DFT results

Within DFT-PBEsol, ordered Sn0.25Ge0.5Si0.25O2 (P2/m) ((001)-plane biaxial strain: -0.5%) is found to have a maximum first-shell bond length around silicon of 1.847 Å and a perpendicular strain ε_⊥ along the (001) normal of 0.565 %.